Calculated properties

transition-state theory on rev-vdW-DF2 with r2SCAN+rVV10's prefactor run on single Cl atom adsorbed on clean NiAl(110) (remark: the same calculation in r2SCAN+rVV10 missed its lab check on barriers) finished: rate per path of hopping in the second easiest direction (25 °C) = 4.1e+10 s⁻¹, rate per path of hopping in the second easiest direction (100 °C) = 1e+11 s⁻¹
DFT-HSE06 run on wurtzite GaN, Sc-vacancy pair (Sc_Ga–V_N), charge -1, spin 1, about Cs symmetry, nucleus: Ga with 4 N at 1.92 to 1.95 Å, 5.42 Å from the atom with the most spin, mean of 2 alike (remark: the ground state is unsure; the isotropic part lacks core polarization) finished: isotropic ⁶⁹Ga hyperfine coupling a = 36.2 MHz, axial ⁶⁹Ga hyperfine coupling b (A∥ = a + 2b) = 1.97 MHz